First-principles data

r2SCAN meta-GGA run on CaAgTeF in No. 129, +1% uniaxial deformation along [001], cell otherwise fixed finished: strain energy = 0.323 meV per atom, uniaxial tensile stress (negative in compression) = 0.761 GPa
r2SCAN meta-GGA run on ordered Zr₀.₇₅Hf₀.₂₅O₂ in No. 25, +3% [100]/[010] shear strain finished: strain energy = 5.584 meV per atom, shear stress component = 5.309 GPa
MACE-MPA-0+D3(BJ) (machine-learned potential) run on Ag₃AsO₃ in No. 161, under biaxial strain of +1.5% in the (0001) plane finished: strain energy = 1.794 meV per atom, direction-averaged in-plane stress σ_ip (positive for tension) = 1.294 GPa
PET-OMat-S (machine-learned potential) run on YMn3Ga9 in C2/m, -1.5% uniaxial strain along [001] finished: strain energy = 1.291 meV per atom, uniaxial tensile stress (negative in compression) = -1.675 GPa
MACE-MPA-0 (machine-learned potential) run on LaZn₂GaAl in No. 44, under biaxial strain of +1% in the (001) plane finished: strain energy = 1.192 meV per atom, direction-averaged in-plane stress σ_ip (positive for tension) = 0.941 GPa
GGA-PBEsol run on Mo3Te4 in R-3, +0.8% biaxial strain in the (11-20) plane finished: strain energy = 0.488 meV per atom, direction-averaged in-plane stress σ_ip (positive for tension) = 0.409 GPa
GGA-PBEsol run on NaGaCl₃Br in No. 8, -3.6% uniaxial deformation along [010] finished: strain energy = 2.085 meV per atom, uniaxial tensile stress (negative in compression) = -0.374 GPa
r2SCAN meta-GGA run on ordered ScGa₂Al₀.₅In₀.₅O₆ in No. 5, +2% uniaxial deformation along [100], cell otherwise fixed finished: strain energy = 3.153 meV per atom, uniaxial tensile stress (negative in compression) = 4.800 GPa
r2SCAN meta-GGA run on Cs₂ScI₅ in No. 123, -0.75% uniaxial deformation along [001] finished: strain energy = 0.304 meV per atom, uniaxial tensile stress (negative in compression) = -0.237 GPa
SevenNet-0 (machine-learned potential) run on SrPd₅Ga₂ in No. 71, under biaxial strain of +1.2% in the (100) plane finished: strain energy = 2.015 meV per atom, direction-averaged in-plane stress σ_ip (positive for tension) = 1.425 GPa
SOGGA run on Rb2Ag2HfTe4 in C2/m, -1% biaxial strain in the (001) plane finished: strain energy = 1.205 meV per atom, direction-averaged in-plane stress σ_ip (positive for tension) = -0.620 GPa
r2SCAN meta-GGA run on Ag₂HgSiSe₃Te in No. 8, under biaxial strain of -1.5% in the (010) plane finished: strain energy = 2.752 meV per atom, direction-averaged in-plane stress σ_ip (positive for tension) = -1.056 GPa
SevenNet-l3i5 (machine-learned potential) run on AlIn2N2P in P3m1, +2.25% shear strain between [11-20] and [1-100] finished: strain energy = 0.884 meV per atom, shear stress component = 0.763 GPa
SevenNet-0 (machine-learned potential) run on ordered TiW₀.₅Mo₀.₅Co₄ in No. 156, +3.6% [0001]/[11̄00] shear strain finished: strain energy = 0.940 meV per atom, shear stress component = 0.713 GPa
CHGNet 0.3.0 (machine-learned potential) run on ordered PtSe₀.₁₂₅S₀.₈₇₅ in No. 1, +1.6% uniaxial deformation along [010], cell otherwise fixed finished: strain energy = 1.643 meV per atom, uniaxial tensile stress (negative in compression) = 1.859 GPa
PET-MAD-S 1.6 (machine-learned potential) run on Zr2TiMoN4 in P2/m, +3% biaxial strain in the (100) plane finished: strain energy = 21.34 meV per atom, direction-averaged in-plane stress σ_ip (positive for tension) = 10.55 GPa